[r²SCAN] Sr2PtI, (010) film, about 9 Å thick (on the ordered crystal's own axes): average DOS within approximately ±0.2 eV of the Fermi level = 0.440 states/eV per atom
[DFT-LDA] cubic Ag1 Au1 Ga1 Sc1 (space group F-43m, no. 216), (110) surface, 4.6 Å film: average DOS within approximately ±0.2 eV of the Fermi level = 0.539 states/eV per atom